First-principles data

- Ga-Zn-O in the amorphous phase (Ga:Zn at. ratio 1:5), Ga atom (with a share of the trapped electrons; neighbours O at 1.85, 1.86 and 1.95 Å; nearest metal Zn at 2.45 Å; 1.65 Å from the defect) at an O vacancy (charge 0; the missing O was bonded to 1 Ga and 2 Zn; nearest metals Zn at 1.6 Å, Zn at 1.6 Å, Ga at 1.6 Å, Zn at 3.2 Å and Zn at 3.4 Å): HSE06 ΔSCF on r2SCAN geometries (remark: not checked against measurements; a learned potential made the glass) EB(Ga 2p) − ⟨EB(Ga 2p, defect-free film)⟩ -0.17 eV
- MgO, substitutional hafnium impurity at the magnesium site, charge 0, spin 1, about C2h symmetry, nucleus: Mg with 6 O at 2.07 to 2.11 Å, 3.05 Å from the atom with the most spin, mean of 2 alike: r2SCAN on HSE06 geometries Voronoi atomic spin population ρ 0.009 electrons
- gaseous NiCl, name: nickel monochloride: binary-encounter-Bethe (BEB) theory on G0W0 levels//ωB97X-D3(BJ) (remark: not checked against measurements; an electronic state is unsure) maximum total ionisation cross section by electron impact 7.52 Å², electron energy E_max at peak ionization cross section 98 eV
- interstitial oxygen near the interface between amorphous HfO2 and the underlying amorphous Al2O3, 0.1 Å deep in amorphous Al2O3 measured from interface 2, 0 state with 1 Al, 2 Hf and 1 O neighbours, -2 state with 1 Al and 2 Hf neighbours: HSE06 (remark: one site in one model; a metastable level; not converged with the cell's size; this method missed its lab check) 0/-1 trap level above the valence band edge of amorphous HfO2 1.98 eV, (0/-1) charge transition level below the CBM of amorphous HfO2 3.58 eV, 0/-1 trap level above the valence band edge of amorphous Al2O3 1.74 eV, (0/-1) charge transition level below the CBM of amorphous Al2O3 3.70 eV, -1/-2 trap level above the valence band edge of amorphous HfO2 1.41 eV, (-1/-2) charge transition level below the CBM of amorphous HfO2 4.14 eV
- amorphous In-Ga-Zn oxide (In:Ga:Zn = 5:1:3), O atom (of a hydroxyl; neighbours In at 2.12 Å (which has 5 O), In at 2.25 Å (6 O), In at 2.44 Å (6 O); H at 1.042 Å; 1.04 Å from the defect) at interstitial H (charge +1; as a hydroxyl; nearest metals In at 2.6 Å, In at 2.6 Å, In at 2.7 Å, In at 2.7 Å and In at 2.8 Å), 1 eV broadening, energy scale calibrated to ZnO's measured peak: r2SCAN with a full core hole (remark: such values missed their lab check; a learned potential made the glass) O K-edge onset energy (σ = 0.25 Mb) 532.39 eV, centre of gravity of the oxygen K-edge X-ray absorption spectrum over 528–548 eV 539.65 eV, energy of the 1st of 4 peaks in the oxygen K-edge X-ray absorption spectrum 533.5 eV, O K-edge XAS peak position (peak 2 of 4) 537.8 eV, hν at O K-edge XAS peak 3 of 4 540.5 eV, photon energy of the 4th of 4 absorption maxima at the oxygen K edge 545.6 eV
- o-HfO2 in Pca21, substitutional carbon impurity at the oxygen site, charge +1, at a 4-fold site of O, C1 symmetry, local vibrational mode: the only one, mainly a stretch of O-C: RPBE at r2SCAN's lattice (remark: its lab check passed, but had no case like this) harmonic wavenumber ν̃ 895 cm⁻¹
- baddeleyite (ZrO2), substitutional osmium impurity at the zirconium site, charge +2, spin 1, about C1 symmetry, nucleus: O with 1 Os at 2.09 Å, 3 Zr at 2.23 to 2.34 Å and 2 O at 2.38 to 2.39 Å, 2.09 Å from the atom with the most spin: r2SCAN on HSE06 geometries (remark: in a test radical the isotropic part was over 25% off the all-electron value) ¹⁷O isotropic hyperfine coupling constant -0.67 MHz, ¹⁷O anisotropic hfi parameter (A∥ − a)/2 2.61 MHz
- rhombohedral ZnInGaO4 in R3m, substitutional erbium impurity at the indium site, ordered structure, neutral defects at 1 × 10²⁰ cm⁻³, 300 K, RTA: HSE06 (partly with r2SCAN force constants) + T-matrix and Boltzmann transport (remark: the same calculation in r2SCAN missed its lab check; the real, disordered material conducts heat much less well) mean free path below which phonons carry 50% of the heat 160 nm
- otherwise clean GaAs(110), reaction CH3* + H* → CH4(g) (recombinative desorption) at two bonded surface atoms (Ga-CH3 and Bi-H), 1.35 nm² cell: r2SCAN+rVV10 (remark: this method missed its lab check on barriers) activation energy barrier (Ea) 0.87 eV, ΔE‡_rev (adsorbed products) 1.84 eV
- Ge, silicon-nitrogen pair (Si_Ge–N_Ge), at the measured lattice, charge 0, spin 1/2, about Cs symmetry, nucleus: Ge with 4 Ge at 2.45 Å, 6.16 Å from the atom with the most spin: HSE06 (remark: the isotropic part lacks core polarization) ⁷³Ge principal hyperfine coupling constant of smallest magnitude -8.39 MHz, intermediate-magnitude principal value of the ⁷³Ge hyperfine tensor -8.70 MHz, ⁷³Ge principal hyperfine coupling constant (largest in magnitude) -11.8 MHz
- W replacing Si at a (011) twin boundary in NiSi (MnP-type), boundary loaded with 1.51 solute atoms per nm²: PBEsol + Landauer transport (remark: the same calculation in r2SCAN missed its lab check on pure metals' clean boundaries; the solute changed the boundary's structure; may not be converged) excess specific resistance relative to the clean boundary 0.21 fΩ m², specific resistance (resistance × area) 1.99 fΩ m², average reflection probability R 53.2 %, area-normalized Landauer conductance 0.2671 ×10¹⁵ S/m²
- Ga-Zn-O in the amorphous phase (Ga:Zn at. ratio 1:1), Zn atom (bonded to 4 O; 3.55 Å from the defect) at interstitial H (charge +1; as a hydroxyl; nearest metals Zn at 2.3 Å, Zn at 2.3 Å, Ga at 2.4 Å, Zn at 2.5 Å and Ga at 3.0 Å): LAK on r2SCAN geometries (remark: such values missed their lab check; a learned potential made the glass) ⁶⁷Zn quadrupole coupling constant (C_Q) 39.7 MHz
- Sc diffusion along the Σ5 (310)[001] symmetric tilt grain boundary in fcc Rh: PBEsol (remark: the same calculation in r2SCAN missed its lab check) energy of substitutional Sc above the most favourable Sc configuration there 0.00 eV, excess energy of the Sc_Rh–V_Rh defect complex over the most favorable Sc state there 1.30 eV, relative energy of the Sc interstitial or interstitialcy, referenced to the most stable Sc state there 1.00 eV
- diamond (C), divacancy (V2) (V_C–V_C), spin magnetic moments of 0 and 1 μB in charge states +2 and +1, respectively: HSE06 (remark: such barriers missed their lab check, and real ones can be far lower) classical hole-capture energy barrier from the crossing of the configuration-coordinate curves, initial charge +1 0.08 eV, Marcus barrier for valence-band hole capture by the +1 charge state 0.08 eV
- GaP, vacancy-oxygen pair (V_Ga–O_P), charge 0, C3v symmetry, local vibrational mode: the 2nd highest of 2, in a phonon gap: PBEsol at r2SCAN's lattice (remark: its lab check passed, but had no case like this) ω_harm (64-site cell, 1 k-point) 268 cm⁻¹
- OH adsorbed on Si-terminated TaSi2(10-12) precovered with 11.8 O per nm², 1.53 nm² cell: rev-vdW-DF2 (remark: the surface itself rearranges; the layer rearranges into a lower form than its reference; the layer has a lower arrangement that the search missed) shortest O–Si bond length between adsorbate and surface 1.62 Å, r(O–H) within the adsorbate 0.97 Å
- amorphous In-Zn oxide (In:Zn = 1:2), O atom (neighbours Zn at 1.95 Å (which has 4 O), In at 2.09 Å (6 O), Zn at 2.18 Å (5 O), In at 2.19 Å (5 O)), defect-free, quenched sample 4: r2SCAN ΔSCF (remark: not checked against measurements; a learned potential made the glass) EB(O 1s) − ⟨EB(O 1s, defect-free film)⟩ -0.45 eV
- reaction Ni(Me-amd)* → Ni* + Me-amd* on Si-terminated NiSi2(111) precovered with 5.2 CH3 per nm², 1.15 nm² cell, Me-amd: N,N'-dimethylacetamidinate: RPBE//rev-vdW-DF2 (remark: this method puts whole depositions too far uphill) surface reaction energy ΔE, each adsorbate in its own cell 0.42 eV
- reaction AlH(Me-amd)* → AlH* + Me-amd* on Al-terminated Ni2Al3(10-11), Me-amd: N,N'-dimethylacetamidinate: harmonic transition-state theory on optB88-vdW//rev-vdW-DF2 (remark: the same calculation in rev-vdW-DF2 missed its lab check on barriers) 200 °C forward rate constant, log10(k/s⁻¹) 5.5, 300 °C forward rate constant, log10(k/s⁻¹) 7.0, 400 °C forward rate constant, log10(k/s⁻¹) 8.1, log₁₀(k_−1/s⁻¹), reverse step, per site with θ = 1 for each reacting adsorbate, T = 300 °C 5.4
- tetragonal MoSi2 in I4/mmm, Pd solute, element-rich limits at μi = μi(pure element) or where a vacancy formation energy reaches zero, other compounds neglected: optB86b-vdW on r2SCAN geometries (remark: not checked against measurements; may not be converged with the cell's size; this route is in doubt) activation energy for interstitial diffusion at equilibrium under Mo-rich conditions, referenced to the most stable site 5.40 eV, activation energy for interstitial diffusion at equilibrium under Si-rich conditions, referenced to the most stable site 6.06 eV
- SiH3N(CH3)2 adsorbed on Si-terminated PtSi(011) (axes b < a < c) precovered with 6.3 Cl per nm², A = 1.58 nm²: rev-vdW-DF2 r(C–N) within the adsorbate 1.45 Å, r(N–Si) within the adsorbate 1.73 Å, longest Si-H bond length in the adsorbate 1.50 Å
- hydrogen-covered AlN(0001), reaction H* + H* → H2(g) (recombinative desorption) at two neighbouring top atoms (Al-H and Al-H), three in four outer atoms covered by H, A = 1.00 nm²: HSE06-D3(BJ)//r2SCAN+rVV10 (remark: r2SCAN+rVV10 missed its lab check on barriers; a higher saddle may lie on the way) reaction barrier 2.40 eV, Eb,rev from an intermediate state 0.35 eV, overall barrier height including desorption, max(Ej − Ei) over all states i and later states j 2.83 eV
- Ga-Zn-O in the amorphous phase (Ga:Zn at. ratio 2:1), Ga atom (bonded to 4 O at 1.80 to 1.90 Å), defect-free quenched configuration #3: r2SCAN with semicore states (remark: such values missed their lab check; a learned potential made the glass) ⁷¹Ga C_Q 17.7 MHz
- In-Ga-Zn oxide (amorphous, 3:2:1 metal atomic ratio), O atom (bonded to 2 In and 1 Ga; 2.62 Å from the defect) at interstitial H (charge -1; as H on metal; nearest metals Zn at 1.6 Å, In at 1.9 Å, In at 2.8 Å, Ga at 3.1 Å and In at 3.4 Å): r2SCAN (remark: such values missed their lab check; a learned potential made the glass; usually not the lowest form at this charge; includes a lasting rearrangement of the glass) C_Q(¹⁷O) 5.32 MHz, quadrupole asymmetry parameter η 0.41
- β-ZrF4(-111) surface, ligand transfer F* + GaCl3 → Cl* + GaFCl2, which hands Cl to a top Zr atom (originally bonded to 6 F), cell area 1.80 nm²: r2SCAN+rVV10 difference in zero-point energy between the transition state and the adsorbed state (TS minus adsorbed) 0.00 eV, ZPVE correction to the saddle-point energy relative to isolated reactants 0.04 eV, ΔZPE of adsorption before reaction 0.03 eV, zero-point contribution to the reaction energy with reactants and products both at infinite separation 0.00 eV
- F-43m GaP containing 7.7×10²⁰ cm⁻³ of B_Ga defects (3.12% of Ga sites), periodic charge-neutral doping, pristine r2SCAN lattice constants: r2SCAN (remark: not checked against measurements) average linear lattice expansion if the cell were free to relax -0.519 %, doping-induced linear strain coefficient β (ε = βN) -6.73 Å^3, calculated strain-induced band-gap shift (dopant lattice strain only) -0.026 eV
- pristine hexagonal La2O3(0001), ligand transfer O* + SOCl2 → O-SOCl* + Cl*, which hands Cl to a top La atom (originally bonded to 6 O), cell area 1.20 nm²: HSE06-D3(BJ)//r2SCAN+rVV10 (remark: not checked against measurements; the ligand ends on another atom) ΔE (separated reactants → product, best site) -3.37 eV
- [Bi(C2HO4)(H2O)6]²⁺ in aqueous solution, dodecahedral, singlet, ligand bound by 2 carboxyl O, protonated at carboxyl O; ligand, in any protonation state: oxalate: B3LYP-D4/C-PCM with no outer waters O–H distance for the bond involving the most positive hydrogen atom 0.983 Å, zero point energy EZP 478.7 kJ/mol, Bi coordination number 8
- shorted metal-ferroelectric-metal structure of Pca2_1 ZrO2(001) with Mo(110) as top and bottom electrodes, 8 cation planes thick, bcc Mo strained to fit the film, abrupt single-domain model, polarization counted from cubic fluorite, with 1/2 O added for each outermost cation at its top interface, polarized away from the top interface: TASK on r2SCAN+rVV10 geometries (remark: not checked against measurements) internal electric field along the film normal (positive along the polarization) 1.1 MV/cm
- amorphous ZrO2 on amorphous SiO2, Zr atom (bonded to 7 O at 2.01 to 2.60 Å; 3.0 Å from the defect's centre; 0.8 Å into the amorphous ZrO2 from the interface) at an O vacancy (charge 0; 2.8 Å into the amorphous ZrO2 from the interface) in a stack: r2SCAN ΔSCF on HSE06 geometries (remark: atoms' shifts narrowly missed their lab check; one small model of the interface; includes a wider rearrangement of the stack; atoms move off their sites) EB − ⟨EB⟩ for Zr 3d (average taken inside the amorphous ZrO2 without the defect) -1.73 eV
- OH-terminated α-cristobalite SiO2(101), 4.9 single SiOH/nm², reaction O-WF5* + H2 → O-WHF4* + HF (co-reactant's ligand exchange; following O-H* + WF6 → O-WF5* + HF; the grafted W is bonded to one O of the surface), surface supercell of 1.63 nm²: r2SCAN+rVV10 formed W-H bond length in the final state (FS) 1.68 Å
- InAs, substitutional lanthanum impurity at the indium site, 1e20 neutral defects per cm³ at 300 K, in the relaxation time approximation: PBEsol (partly with r2SCAN force constants) + T-matrix and Boltzmann transport (remark: the same calculation in r2SCAN missed its lab check; from a small supercell, whose images affect the defect strongly; the host's gap nearly or wholly closes in this functional) ν at 50% cumulative κL 1.3 THz, mean free path below which phonons carry 50% of the heat 110 nm